Simulation summary

With r²SCAN on HSE06 geometries, we obtain for a boron substitutional on carbon (BC) in 3C-silicon carbide (3C polytype, charge +1, spin 1, about C3v symmetry, nucleus: Si with 4 C at 1.88 to 1.89 Å, 3.64 Å from the atom with the most spin, mean of 3 alike) (remark: the ground state is unsure; the isotropic part lacks core polarization) an isotropic part of the ²⁹Si hyperfine tensor of 4.22 MHz and an A_dip(²⁹Si) (A∥ = A_iso + 2A_dip) of -0.14 MHz.

Calculations on a tin substitutional complexed with interstitial carbon (Sn_{Si}–C_{i}) in diamond cubic silicon (charge -1, spin 1/2, about Cs symmetry, nucleus: Si with 1 C at 1.79 Å, 2 Si at 2.31 Å and 1 Sn at 2.62 Å, 2.67 Å from the atom with the most spin) with HSE06 hybrid DFT (remark: probably depends on the cell's size; the isotropic part lacks core polarization) yield an isotropic part of the ²⁹Si hyperfine tensor of -50.6 MHz and an A_dip(²⁹Si) (A∥ = A_iso + 2A_dip) of -1.62 MHz.

With r²SCAN on HSE06 geometries, we obtain for C on O's site next to C on Si's site in alpha-quartz SiO2 [P3221] (charge -1, spin 1/2, about C1 symmetry, nucleus: Si with 4 O at 1.65 to 1.75 Å and 1 C at 2.08 Å, 2.08 Å from the atom with the most spin) (remark: this charge is never the stable one; the isotropic part lacks core polarization) an isotropic part of the ²⁹Si hyperfine tensor of 29.4 MHz and an A_dip(²⁹Si) (A∥ = A_iso + 2A_dip) of 1.04 MHz.

With HSE06 hybrid DFT, we obtain for interstitial tantalum (Ta_{i}) in beta-silicon nitride (charge +3, spin 1, about S6 symmetry, nucleus: Si with 4 N at 1.72 to 1.75 Å, 4.55 Å from the atom with the most spin, mean of 6 alike) (remark: the isotropic part lacks core polarization) an isotropic part of the ²⁹Si hyperfine tensor of -0.38 MHz and an A_dip(²⁹Si) (A∥ = A_iso + 2A_dip) of -0.13 MHz.

With r²SCAN on HSE06 geometries, we obtain for a germanium–silicon divacancy (VGe–VSi) in zinc-blende Si0.5Ge0.5 (an ordered alloy, charge +1, spin 1/2, about Cs symmetry, nucleus: Si with 4 Ge at 2.39 to 2.43 Å, 3.92 Å from the atom with the most spin, mean of 2 alike) (remark: the isotropic part lacks core polarization) an isotropic part of the ²⁹Si hyperfine tensor of -14.4 MHz and an A_dip(²⁹Si) (A∥ = A_iso + 2A_dip) of -1.26 MHz.